{"formula": "m-Hf₀.₅Zr₀.₅O₂ (1̄01) slab in vacuum (P21/c, 8 cation layers)", "case": "hafnium and zirconium occupying alternate planes, 1 NH₃ added to each face of the 35 Å² cell", "xc": "LDA on r²SCAN+rVV10 geometries", "remark": "not checked against measurements", "surface energy (mean of both faces, relative to the crystal and free NH3 at 0 K) [J/m²]": 0.90, "energy relative to the bulk monoclinic (P21/c) phase and free NH3 at 0 K [meV per cation]": 246.1, "energy change from the bare film (per NH3 taken up, negative if favorable) [eV]": -1.482}